Computed values

low-density non-crystalline InGaZnO4 (mass density 5.53 g/cm³), Zn atom (bonded to 4 O; 3.80 Å from the defect) at interstitial H (charge -1; as a hydroxyl; nearest metals Zn at 2.4 Å, Zn at 2.4 Å, Ga at 2.5 Å, In at 2.9 Å and Ga at 2.9 Å)
functional: DFT (r2SCAN)
remark: such values missed their lab check; a learned potential made the glass; metals trap two of the electrons, and in HSE06 such forms are almost never as stable as charge +1; includes a lasting rearrangement of the glass; the sign means little, as η is near 1
C_Q(⁶⁷Zn): -17.7 MHz
quadrupolar asymmetry parameter η_Q: 0.98